Simulation summary

Formula; Space group; Case; Theory; Result
GdLaO3; P3m1; (11-20) surface, 5.7 Å film; GGA-PBEsol; ionization potential 3.66 eV
B4N2AsP; P1; C substitutional on N (site 1 of 2), x_C = 25%; GGA-PBEsol; density of states within about 0.4 eV of the Fermi level 0.077 states/eV per atom
ordered Hf0.25Ti0.75Si2; C222; neutral Ti vacancy (site 2 of 2), periodic cell with 36 atoms; r²SCAN; density of states within about 0.4 eV of the Fermi level 0.371 states/eV per atom
Na3ZrF8; Cmcm; neutral F vacancy (next to 1 Na and 1 Zr), periodic cell with 24 atoms; GGA-PBE; "net spin moment of the cell 1 μB; largest spin moment on one atom 0.392 μB"